Calculated properties

Formula & Symmetry & System & Theory & Result \\
\hline
V2NbSi2 & P4/mbm, no. 127 & on the lattice of Ti2NbSi2 & HSE12 & DOS within ~0.2 eV of EF 0.470 states/eV per atom \\
La2CuSi & Pmmm, no. 47 & on the lattice of La2AgSi & DFT-HSE06 & DOS within ~0.2 eV of EF 0.552 states/eV per atom; ⟨vF⟩ 4.207 10⁵ m/s \\
ScNbMoGa & P4mm, no. 99 & +0.5% biaxial strain in the (110) plane & DFT-HSE06 & DOS within ~0.2 eV of EF 0.513 states/eV per atom; ⟨vF⟩ 4.170 10⁵ m/s; E_strain 0.342 meV per atom; avg. in-plane stress (+ = tension) 0.666 GPa \\
PdS2F & C222_1, no. 20 & - & MS-PBEl & DOS within ~0.2 eV of EF 0.360 states/eV per atom \\